Calculated properties

Task: estimate the B3LYP-D4/C-PCM result for the intermediate in the aqueous cleavage of the Si-F bond of Si(OSiH3)2(OH)-F (a cluster model of fluorinated SiO2) by acid hydrolysis with H3O⁺ (3 further explicit waters, etchant at 1 mol/L, associative path; at this point: adduct).
Answer: internuclear distance of the scissile Si–F bond to the leaving group 1.693 angstrom